Q: What does DFT (PBEsol) give for a neutral missing Ba atom (v_{Ba}) in double perovskite Ba2CoWO6 (30-atom cell)?
A: The average displacement of first-nearest-neighbor atoms away from the defect site is 0.036 Å and the largest displacement of a host atom is 0.093 Å.

Task: estimate the DFT (r2SCAN) result for a Bi-on-Ge substitution (Bi_{Ge}) (next to 3 Ge and 1 Si) in Ge7Si5 (P1) (1 in 21).
Answer: ΔE_sub 1.6 eV

Q: What does DFT (PBEsol) give for the GeSiO4 (001) surface (P2_1) (21.1 Å film)?
A: The E_surf is 1.6 J/m^2.

Q: What does DFT (PBE) give for SnHf2SiO8 (P2)?
A: The elastic Debye temperature θD is 490.1 K.